crystal	symmetry	case	functional	remark	result
orthorhombic Al4CaPt	Cmcm	(110) face, 4.0 Å slab	r²SCAN+SOC	-	surface energy σ 1.31 J/m^2
Ti4NiZn	P4/mmm	(110) surface, 8.4 Å film	hybrid DFT (HSE06)	doubtful: the cells may be in different spin or electronic states, so their differences needn't come from the stated change	net spin moment 0.44 μB per atom
AgCu7	P4/mmm	(110) surface, 9.2 Å film	r²SCAN+D3(BJ)	-	DOS near EF (about ±0.2 eV) 0.275 states/eV per atom
TaNiGa	P-62m	(10-10) surface, 16.3 Å film	r²SCAN+rVV10	-	DOS near EF (about ±0.2 eV) 0.646 states/eV per atom
MgCd2HgSe4	Pmm2	-	DFT-PBEsol	-	calculated widest band gap in the vicinity of the Fermi level 0.454 eV; calculated HOMO-LUMO energy gap ΔEHL 0.454 eV
In3Ga2AlAs6	Pmm2	neutral As vacancy (site 2 of 4), 24-atom cell, from the pure elements	DFT-PBEsol	-	ΔEf 2.53 eV
rhombohedral CoPt3Se8	R-3m	Pd_Pt, Pd doping level: 16.7%	hybrid DFT (HSE06)	-	DOS near EF (about ±0.4 eV) 0.254 states/eV per atom
TiPdTe4	P-3m1	neutral Te-on-Pd antisite, 24-atom cell, from the pure elements	DFT (r2SCAN)	doubtful: it includes the strain energy of another functional's geometry	ΔEf 2.11 eV